Within r²SCAN, LiV6O15 (Cm) is found to have a volume per atom of 11.7 Å³/atom. Within r²SCAN+rVV10, ZrNi3P (I4/mmm) is found to have a volume per atom of 12.8 Å³/atom. Tl2Fe2Cl7 (Imma) was studied in r²SCAN+U+rVV10, where its volume per atom equals 25.8 Å³/atom. Mn2VS4 (Imma) was studied in r²SCAN+rVV10, where its volume per atom equals 18.5 Å³/atom. Within r²SCAN, AlMo2N5 (P-1) is found to have a volume per atom of 12.5 Å³/atom. Within r²SCAN+rVV10, ordered NiSb0.5P0.5 (P2_1/m) is found to have a volume per atom of 14.9 Å³/atom. Within r²SCAN, MnZr3N5 (P1) is found to have a volume per atom of 12.8 Å³/atom. Zn2GaAlSb2Se2 (P21) was studied in r²SCAN+rVV10, where its volume per atom equals 25.5 Å³/atom.